Calculated properties

compound; case; functional; remark; result
amorphous GaZnO_x (Ga/Zn = 1/2); O atom (neighbours Ga at 1.91 Å (which has 4 O), Zn at 1.97 Å (4 O), Zn at 2.09 Å (4 O), Zn at 2.21 Å (4 O)), quenched structure 5, no defects, broadening of 1 eV, energy axis shifted so the ZnO peak matches experiment; LAK with a full core hole on r²SCAN geometries; "not checked against measurements; a learned potential made the glass"; "σ_peak (O K-edge absorption, 1st of 3 peaks) 1.37 Mb; O K-edge XANES peak height (absolute cross section, 2nd of 3 peaks) 0.95 Mb; O K-edge absorption cross section at the 3rd of 3 peaks 0.38 Mb"
amorphous phase of In-Ga-Zn-O with 1:3:2 cation stoichiometry; O atom (neighbours Zn at 1.91 Å (which has 4 O), Zn at 1.93 Å (4 O), Zn at 2.01 Å (4 O), Ga at 2.23 Å (5 O)), quenched structure 5, no defects, broadening of 1 eV, energy axis shifted so the ZnO peak matches experiment; r²SCAN with half a core hole; "not checked against measurements; a learned potential made the glass"; "σ_peak (O K-edge absorption, 1st of 2 peaks) 1.46 Mb; O K-edge XANES peak height (absolute cross section, 2nd of 2 peaks) 0.89 Mb"
amorphous phase of In-Ga-Zn-O with 3:2:1 cation stoichiometry; "O atom (neighbours Ga at 1.89 Å (which has 4 O), In at 2.22 Å (6 O), Zn at 2.25 Å (5 O), In at 2.46 Å (6 O), In at 2.54 Å (4 O); 3.01 Å from the defect) at an O vacancy (charge 0; the missing O was bonded to 1 In, 1 Ga and 1 Zn; nearest metals In at 1.8 Å, Ga at 2.5 Å, Zn at 2.6 Å, Zn at 2.7 Å and In at 3.3 Å), broadened by 1 eV, energy scale aligned to the experimental peak of ZnO"; r²SCAN with a full core hole; "not checked against measurements; a learned potential made the glass; it may ionize in a larger cell"; "σ_peak (O K-edge absorption, 1st of 4 peaks) 0.80 Mb; O K-edge XANES peak height (absolute cross section, 2nd of 4 peaks) 0.88 Mb; O K-edge absorption cross section at the 3rd of 4 peaks 0.80 Mb; O K-edge XAS intensity at the top of peak 4 of 4 (as a cross section) 0.55 Mb"
amorphous GaZnO_x (Ga/Zn = 5/1); "O atom (of a hydroxyl; neighbours Zn at 1.98 Å (which has 5 O), Ga at 2.11 Å (5 O), Ga at 2.18 Å (5 O); H at 0.969 Å; 0.97 Å from the defect) at interstitial H (charge +1; as a hydroxyl; nearest metals Ga at 2.4 Å, Zn at 2.4 Å, Ga at 2.6 Å, Ga at 3.1 Å and Ga at 3.2 Å), broadened by 1 eV, energy scale aligned to the experimental peak of ZnO"; r²SCAN with a full core hole; "not checked against measurements; a learned potential made the glass"; "σ_peak (O K-edge absorption, 1st of 2 peaks) 1.64 Mb; O K-edge XANES peak height (absolute cross section, 2nd of 2 peaks) 0.86 Mb"
amorphous In-Ga-Zn oxide (In:Ga:Zn = 5:1:6); O atom (neighbours Zn at 1.92 Å (which has 4 O), In at 2.12 Å (6 O), Zn at 2.16 Å (5 O), In at 2.16 Å (5 O)), defect-free, quenched sample 7, 1 eV broadening, energy scale calibrated to ZnO's measured peak; r²SCAN with half a core hole; "not checked against measurements; a learned potential made the glass"; "σ_peak (O K-edge absorption, 1st of 3 peaks) 0.84 Mb; O K-edge XANES peak height (absolute cross section, 2nd of 3 peaks) 0.92 Mb; O K-edge absorption cross section at the 3rd of 3 peaks 0.48 Mb"
amorphous InGaO_x (In/Ga = 2/1); O atom (neighbours Ga at 2.00 Å (which has 5 O), In at 2.08 Å (6 O), Ga at 2.14 Å (6 O), In at 2.19 Å (6 O)), quenched structure 2, no defects, broadening of 1 eV, energy axis shifted so the ZnO peak matches experiment; r²SCAN with half a core hole; "not checked against measurements; a learned potential made the glass"; "σ_peak (O K-edge absorption, 1st of 2 peaks) 1.16 Mb; O K-edge XANES peak height (absolute cross section, 2nd of 2 peaks) 0.81 Mb"
amorphous phase of In-Ga-Zn-O with 2:3:1 cation stoichiometry; O atom (neighbours Ga at 1.91 Å (which has 5 O), Zn at 1.95 Å (4 O), Zn at 1.98 Å (4 O), In at 2.20 Å (6 O)), quenched structure 3, no defects, broadening of 1 eV, energy axis shifted so the ZnO peak matches experiment; r²SCAN with a full core hole; "not checked against measurements; a learned potential made the glass"; peak photoabsorption cross section in the single-peaked O K-edge spectrum 1.21 Mb
amorphous InGaO_x (In/Ga = 1/2); O atom (neighbours Ga at 1.85 Å (which has 5 O), Ga at 1.89 Å (5 O), In at 2.28 Å (5 O)), quenched structure 3, no defects, broadening of 1 eV, energy axis shifted so the ZnO peak matches experiment; LAK with a full core hole on r²SCAN geometries; "not checked against measurements; a learned potential made the glass"; "σ_peak (O K-edge absorption, 1st of 4 peaks) 0.98 Mb; O K-edge XANES peak height (absolute cross section, 2nd of 4 peaks) 1.40 Mb; O K-edge absorption cross section at the 3rd of 4 peaks 0.71 Mb; O K-edge XAS intensity at the top of peak 4 of 4 (as a cross section) 0.47 Mb"